DFT results

| Crystal | System | Method | Remark | Result |
|---|---|---|---|---|
| Janus H-MoSTe monolayer (S-Mo-Te, Te facing up) on a single WSe2 layer in AbA BaB registry | stacking order: bottom → top, anions: uppercase, in-plane lattices: strained to match | rev-vdW-DF2 | not checked against measurements | VBM relative to the vacuum level above -3.888 eV; EC − E_vac,top -3.526 eV |
| 4-layer stack of BN in Ab Ca Bc Cb stacking | anion positions in capital letters, lowest atomic plane first | rev-vdW-DF2 | not checked against measurements | VBM relative to the vacuum level above -6.040 eV; EC − E_vac,top -1.863 eV |
| a parallel bilayer of MoS2 in AbA BcB stacking | at -4% biaxial strain, sites lettered from the bottom, anions in capitals | rev-vdW-DF2 with spin-orbit coupling | not checked against measurements | valence band maximum at the K point with respect to the top-surface vacuum level -5.923 eV; layer 1 character of the valence-band maximum (bottom layer = 1) 1 %; layer 2 character of the valence-band maximum (bottom layer = 1) 99 %; conduction band minimum at 0.54 of the way along Γ–K relative to the top vacuum level -4.576 eV; contribution of layer 1 from the bottom to the conduction band minimum 57 %; contribution of layer 2 from the bottom to the conduction band minimum 43 % |
| α-In2Se3-type In2S3 monolayer | +4% equibiaxial strain, relaxation seeded with a polar structure, top/bottom metal coordination 6/4 | PBEsol with spin-orbit coupling | not checked against measurements | valence band maximum at the K point with respect to the top-surface vacuum level -7.053 eV; Γ-point CB edge position vs. top vacuum level -6.164 eV |
| 0°-aligned PtS2-on-HfS2 heterobilayer in the AbC AbC registry | stacking order: bottom → top, anions: uppercase, in-plane lattices: strained to match | r²SCAN+rVV10 | not checked against measurements | energy of the top of the valence band measured from the vacuum level on the upper side, at 0.25 of the distance from Γ to K -6.489 eV; layer 1 character of the valence-band maximum (bottom layer = 1) 20 %; layer 2 character of the valence-band maximum (bottom layer = 1) 80 %; CBM at M vs. vacuum (top surface) -5.295 eV; contribution of layer 1 from the bottom to the conduction band minimum 99 %; contribution of layer 2 from the bottom to the conduction band minimum 1 % |
| parallel-stacked WSe2/MoSe2/WSe2 sandwich structure (AbA BcB AbA) | stacking order: bottom → top, anions: uppercase, in-plane lattices: strained to match | rev-vdW-DF2 | not checked against measurements | VBM relative to the vacuum level above -5.160 eV; EC − E_vac,top -4.055 eV |
| 4-layer WS2 with AbA BcB AbA BcB stacking | anion positions in capital letters, lowest atomic plane first | DFT (LDA) | not checked against measurements | VBM relative to the vacuum level above -5.337 eV; EC − E_vac,top -4.324 eV |
| α-In2Se3-type Ga2S3 monolayer | +4% equibiaxial strain, relaxation seeded with a polar structure, top/bottom metal coordination 6/4 | DFT-PBEsol | not checked against measurements | VBM relative to the vacuum level above -7.001 eV; EC − E_vac,top -5.624 eV |
| 2L InSe in the parallel AbbA BccB structure | out-of-plane pressure of 4 GPa, stacking labeled bottom to top, anions in uppercase | DFT (LDA) | not checked against measurements | VBM relative to the vacuum level above -5.608 eV; EC − E_vac,top -4.713 eV |
| an antiparallel bilayer of PtSe2 in AbC AcB stacking | under a vertical pressure of 4 GPa, sites lettered from the bottom, anions in capitals | rev-vdW-DF2 | not checked against measurements | VBM relative to the vacuum level above -5.028 eV; EC − E_vac,top -4.707 eV |
| monolayer NbOBr2 (NbOI2 type) | at +4% strain along the metal-oxygen chain axis with the other axis held, relaxed from a polar start | DFT (LDA) | not checked against measurements | VBM relative to the vacuum level above -5.813 eV; EC − E_vac,top -4.815 eV |
| heterobilayer with SnSe2 on top of polar CuInP2Se6 | SnSe2(√3×√3)/polar layer(1×1), interlayer twist 30°, polar layer strained to commensurability, its Cu-free face at the interface, its dipole away from the interface | HSE06 on r²SCAN+rVV10 geometries | not checked against measurements | valence band maximum relative to the vacuum above (at 0.31 of the way from Γ to K in the supercell's folded zone) -6.545 eV; layer 1 character of the valence-band maximum (bottom layer = 1) 2 %; layer 2 character of the valence-band maximum (bottom layer = 1) 98 %; conduction band minimum relative to the vacuum above (at M in the supercell's folded zone) -5.039 eV; contribution of layer 1 from the bottom to the conduction band minimum 4 %; contribution of layer 2 from the bottom to the conduction band minimum 96 % |
| a 3-layer stack of GaS in AbbA BccB CbbC stacking | sites lettered from the bottom, anions in capitals | rev-vdW-DF2 with spin-orbit coupling | not checked against measurements | energy of the top of the valence band measured from the vacuum level on the upper side, at 0.13 of the distance from Γ to K -6.004 eV; layer 1 character of the valence-band maximum (bottom layer = 1) 25 %; layer 2 character of the valence-band maximum (bottom layer = 1) 51 %; layer 3 character of the valence-band maximum (bottom layer = 1) 24 %; Γ-point CB edge position vs. top vacuum level -4.150 eV; contribution of layer 1 from the bottom to the conduction band minimum 31 % |
| a bilayer of WSSe (S-W-Se from the bottom) on MoSSe (Se-Mo-S from the bottom) in AbA CbC stacking | sites lettered from the bottom, anions in capitals, strained to a common lattice | r²SCAN+rVV10 | not checked against measurements | Ev(Γ) vs. top-surface vacuum level -4.822 eV; layer 1 character of the valence-band maximum (bottom layer = 1) 44 %; layer 2 character of the valence-band maximum (bottom layer = 1) 56 %; energy of the conduction band bottom at K with the top-side vacuum level set to zero -3.826 eV; contribution of layer 1 from the bottom to the conduction band minimum 100 %; contribution of layer 2 from the bottom to the conduction band minimum 0.00 % |
| bilayer of WSSe (S-W-Se from the bottom) in AbA CbC stacking | anion positions in capital letters, lowest atomic plane first | r²SCAN+rVV10 | not checked against measurements | Ev(Γ) vs. top-surface vacuum level -4.565 eV; layer 1 character of the valence-band maximum (bottom layer = 1) 84 %; layer 2 character of the valence-band maximum (bottom layer = 1) 16 %; energy of the conduction band bottom at K with the top-side vacuum level set to zero -3.469 eV; contribution of layer 1 from the bottom to the conduction band minimum 0.00 %; contribution of layer 2 from the bottom to the conduction band minimum 100 % |
| monolayer GeSe (SnS type) | under -2% biaxial strain, relaxed from a polar initial structure | PBEsol with spin-orbit coupling | not checked against measurements | valence band maximum relative to the vacuum above (at 0.80 of the way from Γ to X) -3.946 eV; conduction band minimum at 0.81 of the way along Γ–Y relative to the top vacuum level -3.454 eV |
| 1L-MoS2/1L-WS2/1L-MoS2 (AbA CaC AbA) | stacking order: bottom → top, anions: uppercase, in-plane lattices: strained to match | HSE06 on r²SCAN+rVV10 geometries | not checked against measurements | Ev(Γ) vs. top-surface vacuum level -5.725 eV; layer 1 character of the valence-band maximum (bottom layer = 1) 18 %; layer 2 character of the valence-band maximum (bottom layer = 1) 64 %; layer 3 character of the valence-band maximum (bottom layer = 1) 18 %; energy of the conduction band bottom at K with the top-side vacuum level set to zero -4.225 eV; contribution of layer 1 from the bottom to the conduction band minimum 50 % |
| 5-layer stack of WSe2 in AbA BcB CaC BcB CaC stacking | anion positions in capital letters, lowest atomic plane first | DFT (LDA) | not checked against measurements | VBM relative to the vacuum level above -5.102 eV; EC − E_vac,top -4.127 eV |
| α-In2Se3-type Ga2Se3 monolayer | +4% equibiaxial strain, relaxation seeded with a polar structure, top/bottom metal coordination 6/4 | PBEsol with spin-orbit coupling | not checked against measurements | vacuum-aligned VBM (top-side vacuum, at fractional distance 0.38 from Γ to M) -6.268 eV; Γ-point CB edge position vs. top vacuum level -5.532 eV |
| antiparallel bilayer of boron phosphide on MoS2 in AbA Cb stacking | stacking order: bottom → top, anions: uppercase, in-plane lattices: strained to match | HSE06 on r²SCAN+rVV10 geometries | not checked against measurements | valence band maximum at the K point with respect to the top-surface vacuum level -5.442 eV; layer 1 character of the valence-band maximum (bottom layer = 1) 10 %; layer 2 character of the valence-band maximum (bottom layer = 1) 90 %; energy of the conduction band bottom at K with the top-side vacuum level set to zero -4.146 eV; contribution of layer 1 from the bottom to the conduction band minimum 38 %; contribution of layer 2 from the bottom to the conduction band minimum 62 % |
| an SnS-type monolayer of SnSe | at +2% strain along the armchair axis with the other axis held, relaxed from a polar start | r²SCAN+rVV10 | not checked against measurements | valence band maximum relative to the vacuum above (at 0.78 of the way from Γ to X) -4.733 eV; conduction band minimum at 0.80 of the way along Γ–Y relative to the top vacuum level -3.292 eV |
| a parallel bilayer of H-MoTe2 in AbA BcB stacking | at -2% biaxial strain, sites lettered from the bottom, anions in capitals | DFT (LDA) | not checked against measurements | VBM relative to the vacuum level above -4.970 eV; EC − E_vac,top -4.128 eV |
| monolayer BN on a polar monolayer of α-In2Se3-type In2Te3 | √3×√3 on 1×1 cells, rotated by 30°, the polar layer strained to fit, the polar layer's dipole away from BN, which lies on its sixfold side | HSE06 on r²SCAN+rVV10 geometries | not checked against measurements | valence band maximum relative to the vacuum above (at 0.29 of the way from Γ to M in the supercell's folded zone) -5.782 eV; layer 1 character of the valence-band maximum (bottom layer = 1) 99 %; layer 2 character of the valence-band maximum (bottom layer = 1) 1 %; lowest conduction band energy (at Γ of the folded supercell zone) minus the top vacuum energy -4.478 eV; contribution of layer 1 from the bottom to the conduction band minimum 100 %; contribution of layer 2 from the bottom to the conduction band minimum 0.00 % |
| parallel bilayer of Bi2Se3 on InSe in AbbA BcAbC stacking | stacking order: bottom → top, anions: uppercase, in-plane lattices: strained to match | optB86b-vdW | not checked against measurements | VBM relative to the vacuum level above -5.774 eV; EC − E_vac,top -5.021 eV |